Simulation summary

Compound  Space group  Case  Method  Remark  Result
Sr2CaTi2O7  I4mm  +1.5% shear strain between [001] and [110]  rigid-ion Morse (force field)  -  ΔE vs. the undeformed cell 0.586 meV atom⁻¹; shear stress 0.986 GPa
LiCu2P2  I4/mmm, #139  -  DFT-LDA  -  calculated VBM–CBM gap 0.00 eV
CdSiN2  P3m1, #156  -  DFT (PBEsol)  doubtful  elastic stiffness c44 49.85 GPa; polycrystalline Poisson's ratio ν (Hill average) 0.312; aggregate compressional wave velocity V_P 6.421 km/s; transverse sound velocity v_t of the polycrystalline aggregate 3.353 km/s; Θ_D (elastic) 486.8 K
CoZnAsBr  R3m, #160  -2.4% isotropic strain within the (0001) plane  DFT (PBE)  -  mean density of states in a window of roughly ±0.2 eV centred on E_F 0.325 states/eV per atom; average band velocity magnitude at E_F 3.349 10⁵ m/s
germanium selenide  -  isolated sheet, +2% in-plane biaxial strain  PW91  without LO-TO splitting  highest-frequency Γ mode without LO–TO splitting 228 1/cm
WV3Se2Te6  P3m1, #156  -  LAK  -  mean density of states in a window of roughly ±0.4 eV centred on E_F 0.270 states/eV per atom; spin polarisation in the vicinity of the Fermi level 23.63 %; largest atomic spin magnetic moment 1.388 μ_B
BaSrPd4Sb4  C2/m  -  r2SCAN meta-GGA  -  mean density of states in a window of roughly ±0.2 eV centred on E_F 0.443 states/eV per atom
copper aluminum ditelluride  -  isolated sheet, uniaxial ΔL/L_0 = +6% along the in-plane direction orthogonal to a shortest lattice vector  PW91  -  VBM depth below vacuum 4.55 eV